{"formula": "Sr3MgIn", "sg": "C2/c", "case": "Sn substituting for In, 1 in 6", "xc": "DFT (r2SCAN)", "substitutional energy [eV]": -0.57}
{"formula": "orthorhombic MoPd₇", "sg": "Fmmm", "case": "Cu substitutional on Pd (next to 2 Mo and 10 Pd), sublattice concentration 1/28", "xc": "DFT (PBEsol)", "remark": "doubtful: it relaxed to a cell whose proportions differ from the given one's by over 8%", "substitutional energy [eV]": 0.25}
{"formula": "LuVO4", "sg": "C2/c", "case": "Bi substituting for V, 1 in 4", "xc": "vdW-DF-cx", "remark": "doubtful: it includes the strain energy of another functional's geometry", "substitutional energy [eV]": 7.45}
{"formula": "orthorhombic CaPd₂Sb", "sg": "Pnma", "case": "La substitutional on Ca, sublattice concentration 1/8", "xc": "DFT (r2SCAN)", "substitutional energy [eV]": -0.59}
{"formula": "1T-silicon ditelluride", "sg": "P-3m1", "case": "Br substitutional on Te, sublattice concentration 1/18", "xc": "r²SCAN+rVV10", "remark": "doubtful: it includes the strain energy of another functional's geometry", "substitutional energy [eV]": -1.19}
{"formula": "rhombohedral Zn₄S₃Te", "sg": "R3m", "case": "Bi substitutional on Te (site 2 of 2), sublattice concentration 1/6", "xc": "DFT (r2SCAN)", "substitutional energy [eV]": 1.86}
{"formula": "monoclinic Y₆Se₂S₃", "sg": "C2/m", "case": "La substitutional on Y (next to 6 S), sublattice concentration 1/18", "xc": "DFT (PBEsol)", "substitutional energy [eV]": -0.11}
{"formula": "TaV2MoO6", "sg": "P1", "case": "N substituting for O (site 2 of 2), 1 in 18", "xc": "SOGGA", "remark": "doubtful: it includes the strain energy of another functional's geometry", "substitutional energy [eV]": 2.03}
{"formula": "Ni2SiO4", "sg": "Fd-3m", "case": "Pt substituting for Ni, 1 in 8", "xc": "DFT (PBEsol)", "substitutional energy [eV]": 3.24}
{"formula": "tetragonal AgCuZnGeTe₄", "sg": "I-4", "case": "Pb substitutional on Ag, sublattice concentration 1/4", "xc": "optPBE-vdW", "substitutional energy [eV]": 0.51}
{"formula": "cubic Nb₃Au", "sg": "Pm-3n", "case": "Ga substitutional on Au, sublattice concentration 1/8", "xc": "hybrid DFT (HSE06)", "substitutional energy [eV]": -1.18}
{"formula": "orthorhombic Y₂Cu₃InGa₄", "sg": "C222", "case": "Zn substitutional on Ga (site 1 of 3), sublattice concentration 1/12", "xc": "PET-OMat-S (machine-learned potential)", "substitutional energy [eV]": 0.41}
{"formula": "rutile germanium oxide", "sg": "P4₂/mnm", "case": "Mo substitutional on Ge, sublattice concentration 1/8", "xc": "r²SCAN+D3(BJ)", "substitutional energy [eV]": 0.24}
{"formula": "rhombohedral GeAs₂Te₄", "sg": "R-3m", "case": "Re substitutional on Te (3-fold site), sublattice concentration 1/16", "xc": "SOGGA", "remark": "doubtful: it includes the strain energy of another functional's geometry", "substitutional energy [eV]": 1.89}
{"formula": "rhombohedral SrPd₂Bi", "sg": "R-3m", "case": "Mg substitutional on Bi, sublattice concentration 1/8", "xc": "hybrid DFT (HSE06)", "substitutional energy [eV]": 0.26}
{"formula": "hexagonal V₄InC₂Sb", "sg": "P-6m2", "case": "Ta substitutional on vanadium (site 2 of 2), sublattice concentration 1/16", "xc": "DFT (PBEsol)", "substitutional energy [eV]": -0.04}
{"formula": "Hf5S3Se5Te2", "sg": "P3m1", "case": "P substituting for Se (site 2 of 5), 1 in 15", "xc": "PET-OMat-S (machine-learned potential)", "remark": "doubtful: it includes the strain energy of another functional's geometry", "substitutional energy [eV]": 1.27}
{"formula": "InAl4PAs4", "sg": "Imm2", "case": "Mg substituting for Al (site 2 of 4), 1 in 20", "xc": "SOGGA", "remark": "doubtful: it includes the strain energy of another functional's geometry", "substitutional energy [eV]": 0.79}
{"formula": "tetragonal Ga₂Te₅ (digallium pentatelluride)", "sg": "I4/m", "case": "Ir substitutional on Ga, sublattice concentration 1/8", "xc": "hybrid DFT (HSE06)", "substitutional energy [eV]": 1.86}
{"formula": "WAlO4", "sg": "Cmmm", "case": "In substituting for W, 1 in 4", "xc": "GAM", "remark": "doubtful: a missing or small moment may come from starting with too little spin, or none", "substitutional energy [eV]": 0.71}
{"formula": "monoclinic PbCdI₄", "sg": "C2/m", "case": "Bi substitutional on Cd, sublattice concentration 1/6", "xc": "r²SCAN+rVV10", "remark": "doubtful", "substitutional energy [eV]": 1.98}
{"formula": "tetragonal InGaAl₂Sb₄", "sg": "I-4", "case": "Pb substitutional on In, sublattice concentration 1/5", "xc": "hybrid DFT (HSE06)", "remark": "doubtful: it includes the strain energy of another functional's geometry", "substitutional energy [eV]": 1.29}
{"formula": "cubic RhF₃ (rhodium(III) fluoride)", "sg": "Fd-3m", "case": "O substitutional on F, sublattice concentration 1/24", "xc": "SevenNet-0 (machine-learned potential)", "substitutional energy [eV]": 0.87}
{"formula": "tetragonal Mg₂CdZn₂O₅", "sg": "I-4m2", "case": "Li substitutional on Cd, sublattice concentration 1/5", "xc": "PET-OMat-S+D3(BJ) (machine-learned potential)", "substitutional energy [eV]": -0.82}